Calculated properties

1. Tl3SbS3 (space group R3m): r2SCAN with spin-orbit coupling spin splitting at the top of the valence band with the r2SCAN meta-GGA 0.000 meV, valence-band-edge Rashba constant calculated with r²SCAN 0.02 eV Å, CB-edge spin splitting Δ_c from r2SCAN 514 meV, valley splitting at the valence band maximum (r2SCAN) 0.000 meV
2. CuCs2Sb (space group Cmcm): r2SCAN with spin-orbit coupling spin splitting at the top of the valence band with the r2SCAN meta-GGA 0.000 meV, valence-band-edge Rashba constant calculated with r²SCAN 0.00 eV Å, CB-edge spin splitting Δ_c from r2SCAN 0.000 meV, α_R (CBM, r2SCAN) 0.00 eV Å, valley splitting at the valence band maximum (r2SCAN) 0.000 meV
3. CuLuPbSe3 (space group Cmcm): r2SCAN with spin-orbit coupling spin splitting at the top of the valence band with the r2SCAN meta-GGA 0.000 meV, valence-band-edge Rashba constant calculated with r²SCAN 0.00 eV Å, CB-edge spin splitting Δ_c from r2SCAN 0.000 meV, α_R (CBM, r2SCAN) 0.00 eV Å, valley splitting at the valence band maximum (r2SCAN) 0.000 meV
4. CdLiI3 (space group P-3m1): r2SCAN with spin-orbit coupling spin splitting at the top of the valence band with the r2SCAN meta-GGA 0.000 meV, valence-band-edge Rashba constant calculated with r²SCAN 0.00 eV Å, CB-edge spin splitting Δ_c from r2SCAN 0.000 meV, α_R (CBM, r2SCAN) 0.00 eV Å, valley splitting at the valence band maximum (r2SCAN) 0.000 meV
5. SbSeI (space group Pnma): r2SCAN with spin-orbit coupling spin splitting at the top of the valence band with the r2SCAN meta-GGA 0.000 meV, valence-band-edge Rashba constant calculated with r²SCAN 0.00 eV Å, CB-edge spin splitting Δ_c from r2SCAN 0.000 meV, α_R (CBM, r2SCAN) 0.00 eV Å, valley splitting at the valence band maximum (r2SCAN) 0.000 meV
6. rubidium lead trifluoride (RbPbF3) (space group Pnma): r2SCAN with spin-orbit coupling spin splitting at the top of the valence band with the r2SCAN meta-GGA 0.000 meV, valence-band-edge Rashba constant calculated with r²SCAN 0.00 eV Å, CB-edge spin splitting Δ_c from r2SCAN 0.000 meV, α_R (CBM, r2SCAN) 0.00 eV Å, valley splitting at the valence band maximum (r2SCAN) 0.000 meV
7. BiTeBr (space group P3m1): r2SCAN with spin-orbit coupling spin splitting at the top of the valence band with the r2SCAN meta-GGA 161 meV, valence-band-edge Rashba constant calculated with r²SCAN 2.06 eV Å, single-axis spin fraction at the valence band edge in r²SCAN 50 %, overall weight of one spin axis in the VB-edge spin texture with the r2SCAN meta-GGA 50 %, CB-edge spin splitting Δ_c from r2SCAN 129 meV
8. VTlF6 (space group R-3): r2SCAN with spin-orbit coupling spin splitting at the top of the valence band with the r2SCAN meta-GGA 0.000 meV, valence-band-edge Rashba constant calculated with r²SCAN 0.00 eV Å, CB-edge spin splitting Δ_c from r2SCAN 0.000 meV, α_R (CBM, r2SCAN) 0.00 eV Å, valley splitting at the valence band maximum (r2SCAN) 0.000 meV
9. Tl3KF6 (space group Fm-3m): r2SCAN with spin-orbit coupling spin splitting at the top of the valence band with the r2SCAN meta-GGA 0.000 meV, valence-band-edge Rashba constant calculated with r²SCAN 0.00 eV Å, CB-edge spin splitting Δ_c from r2SCAN 0.000 meV, α_R (CBM, r2SCAN) 0.00 eV Å, valley splitting at the valence band maximum (r2SCAN) 0.000 meV
10. bismuth thiochloride (BiSCl) (space group Pnma): r2SCAN with spin-orbit coupling spin splitting at the top of the valence band with the r2SCAN meta-GGA 0.000 meV, valence-band-edge Rashba constant calculated with r²SCAN 0.00 eV Å, CB-edge spin splitting Δ_c from r2SCAN 0.000 meV, α_R (CBM, r2SCAN) 0.00 eV Å, valley splitting at the valence band maximum (r2SCAN) 0.000 meV
11. NiCs2SbAs (space group Ama2): r2SCAN with spin-orbit coupling spin splitting at the top of the valence band with the r2SCAN meta-GGA 0.000 meV, valence-band-edge Rashba constant calculated with r²SCAN 0.02 eV Å, CB-edge spin splitting Δ_c from r2SCAN 27 meV, valley splitting at the valence band maximum (r2SCAN) 0.000 meV
12. Sn4SrBaAs4 (space group P-3m1): r2SCAN with spin-orbit coupling spin splitting at the top of the valence band with the r2SCAN meta-GGA 0.000 meV, valence-band-edge Rashba constant calculated with r²SCAN 0.00 eV Å, CB-edge spin splitting Δ_c from r2SCAN 0.000 meV, α_R (CBM, r2SCAN) 0.00 eV Å, valley splitting at the valence band maximum (r2SCAN) 0.000 meV
13. RhSr2H5 (space group I4mm): r2SCAN with spin-orbit coupling spin splitting at the top of the valence band with the r2SCAN meta-GGA 6 meV, CB-edge spin splitting Δ_c from r2SCAN 1 meV, α_R (CBM, r2SCAN) 0.08 eV Å, single-axis share of the spin texture at the conduction band minimum in r²SCAN 50 %, overall single-axis fraction of the CBM spin texture (r2SCAN) 50 %
14. CuLuPbS3 (space group Cmcm): r2SCAN with spin-orbit coupling spin splitting at the top of the valence band with the r2SCAN meta-GGA 0.000 meV, valence-band-edge Rashba constant calculated with r²SCAN 0.00 eV Å, CB-edge spin splitting Δ_c from r2SCAN 0.000 meV, α_R (CBM, r2SCAN) 0.00 eV Å, valley splitting at the valence band maximum (r2SCAN) 0.000 meV
15. TaTcTe4 (space group Pc): r2SCAN with spin-orbit coupling spin splitting at the top of the valence band with the r2SCAN meta-GGA 117 meV, valence-band-edge Rashba constant calculated with r²SCAN 0.37 eV Å, single-axis spin fraction at the valence band edge in r²SCAN 100 %, overall weight of one spin axis in the VB-edge spin texture with the r2SCAN meta-GGA 100 %, CB-edge spin splitting Δ_c from r2SCAN 2 meV
16. thallium dilead pentabromide (TlPb2Br5) (space group I4/mcm): r2SCAN with spin-orbit coupling spin splitting at the top of the valence band with the r2SCAN meta-GGA 0.000 meV, valence-band-edge Rashba constant calculated with r²SCAN 0.00 eV Å, CB-edge spin splitting Δ_c from r2SCAN 0.000 meV, α_R (CBM, r2SCAN) 0.00 eV Å, valley splitting at the valence band maximum (r2SCAN) 0.000 meV
17. Bi2Ra5O9Cl2 (space group R-3m): r2SCAN with spin-orbit coupling spin splitting at the top of the valence band with the r2SCAN meta-GGA 0.000 meV, valence-band-edge Rashba constant calculated with r²SCAN 0.00 eV Å, CB-edge spin splitting Δ_c from r2SCAN 0.000 meV, α_R (CBM, r2SCAN) 0.00 eV Å, valley splitting at the valence band maximum (r2SCAN) 0.000 meV
18. AlAgTl2F6 (space group Fm-3m): r2SCAN with spin-orbit coupling spin splitting at the top of the valence band with the r2SCAN meta-GGA 0.000 meV, valence-band-edge Rashba constant calculated with r²SCAN 0.00 eV Å, CB-edge spin splitting Δ_c from r2SCAN 0.000 meV, α_R (CBM, r2SCAN) 0.00 eV Å, valley splitting at the valence band maximum (r2SCAN) 0.000 meV
19. Mg2PbI6 (space group R-3): r2SCAN with spin-orbit coupling spin splitting at the top of the valence band with the r2SCAN meta-GGA 0.000 meV, valence-band-edge Rashba constant calculated with r²SCAN 0.00 eV Å, CB-edge spin splitting Δ_c from r2SCAN 0.000 meV, α_R (CBM, r2SCAN) 0.00 eV Å, valley splitting at the valence band maximum (r2SCAN) 0.000 meV
20. WTl4O5 (space group P21): r2SCAN with spin-orbit coupling spin splitting at the top of the valence band with the r2SCAN meta-GGA 69 meV, valence-band-edge Rashba constant calculated with r²SCAN 0.31 eV Å, single-axis spin fraction at the valence band edge in r²SCAN 97 %, overall weight of one spin axis in the VB-edge spin texture with the r2SCAN meta-GGA 97 %, CB-edge spin splitting Δ_c from r2SCAN 42 meV
21. Ag2PdBr6 (space group C2/m): r2SCAN with spin-orbit coupling spin splitting at the top of the valence band with the r2SCAN meta-GGA 0.000 meV, valence-band-edge Rashba constant calculated with r²SCAN 0.00 eV Å, CB-edge spin splitting Δ_c from r2SCAN 0.000 meV, α_R (CBM, r2SCAN) 0.00 eV Å, valley splitting at the valence band maximum (r2SCAN) 0.000 meV
22. AuBi2AgS4 (space group C2/c): r2SCAN with spin-orbit coupling spin splitting at the top of the valence band with the r2SCAN meta-GGA 0.000 meV, valence-band-edge Rashba constant calculated with r²SCAN 0.00 eV Å, CB-edge spin splitting Δ_c from r2SCAN 0.000 meV, α_R (CBM, r2SCAN) 0.00 eV Å, valley splitting at the valence band maximum (r2SCAN) 0.000 meV
23. Bi2Au3K3 (space group R-3m): r2SCAN with spin-orbit coupling spin splitting at the top of the valence band with the r2SCAN meta-GGA 0.000 meV, valence-band-edge Rashba constant calculated with r²SCAN 0.00 eV Å, CB-edge spin splitting Δ_c from r2SCAN 0.000 meV, α_R (CBM, r2SCAN) 0.00 eV Å, valley splitting at the valence band maximum (r2SCAN) 0.000 meV
24. BiCaCs (space group P4/nmm): r2SCAN with spin-orbit coupling spin splitting at the top of the valence band with the r2SCAN meta-GGA 0.000 meV, valence-band-edge Rashba constant calculated with r²SCAN 0.00 eV Å, CB-edge spin splitting Δ_c from r2SCAN 0.000 meV, α_R (CBM, r2SCAN) 0.00 eV Å, valley splitting at the valence band maximum (r2SCAN) 0.000 meV
25. Cs4PtAu2 (space group I-42d): r2SCAN with spin-orbit coupling spin splitting at the top of the valence band with the r2SCAN meta-GGA 13 meV, CB-edge spin splitting Δ_c from r2SCAN 29 meV, α_R (CBM, r2SCAN) 0.21 eV Å, single-axis share of the spin texture at the conduction band minimum in r²SCAN 71 %, overall single-axis fraction of the CBM spin texture (r2SCAN) 34 %